r2SCAN + defect scattering theory predicts that Ru2Si [Pnma] (remark: not checked against measurements) has a residual resistivity per at.% excess Ru in the dilute limit, with Ru_Si antisite defects of 43.1 micro-ohm cm and a residual resistivity per at.% excess Si in the dilute limit, with Si_Ru antisites at the 4c Ru site having Si as nearest neighbor at 2.45 Å of 52.2 micro-ohm cm.